First-principles data

Compound; System; Method; Remark; Direct multiphonon electron capture cross-section at 300 K, charge state -1 [cm²]; Direct multiphonon electron capture cross-section at 150 K, charge state -1 [cm²]; Direct multiphonon electron capture cross-section at 450 K, charge state -1 [cm²]; Electron capture coefficient Cn at 300 K by direct multiphonon capture, initial charge state -1 [cm³/s]; Eσ for electron capture near 300 K, initial charge state q = -1 [eV]
monoclinic HfO2; V_Hf, net spin moment: 1 μB for charge -1, 0 μB for charge -2, metastable defect configuration for charge -2; HSE06 + one-dimensional multiphonon theory; "one charge is never the lowest (negative U); one vibration describes it poorly; depends on where the coupling is taken; such values missed their lab check badly, and real capture can be far faster"; 1.3e-20; 3.5e-22; 1.5e-19; 1.2e-13; 0.15